Th3P4-type Th3Sb4, temperature: 600, bands: hse06, carriers: holes, doping: 19 by perturbation theory (r2SCAN) => ion-clamped dielectric constant passed to AMSET 26.1